Q: What does DD-PBE0 on HSE06 geometries give for a defect pair of Ta at the Hf position and C at the O position (Ta_Hf–C_O) in m-hafnium oxide (charge 0, spin 1/2, on the O site with 4 Hf at a mean 2.20 Å, about C1 symmetry) (remark: this charge is never the stable one)?
A: The net unpaired spin on all carbon atoms combined is 0.69 electrons, the net unpaired spin on all hafnium atoms combined is 0.11 electrons, the net unpaired spin on all oxygen atoms combined is 0.21 electrons and the net unpaired spin on all tantalum atoms combined is -0.01 electrons.